Computed values

Crystal	System	Method	Mean bond length from V to the ligand's alcohol O [Å]	Mean bond length from V to the ligand's carboxyl O [Å]	Mean bond length from V to oxo [Å]	Mean bond length from V to water [Å]	Number of hydrogen bonds donated to the outer waters	Number of hydrogen bonds accepted from the outer waters
aqueous-phase [VO(C₆H₅O₇)(H₂O)₂]−	octahedral, doublet, ligand bound by 1 alcohol O and 2 carboxyl O, protonated at carboxyl O; ligand, in any protonation state: citrate	B3LYP-D4/C-PCM with 12 explicit outer waters	1.921	2.075	1.626	2.091	4	8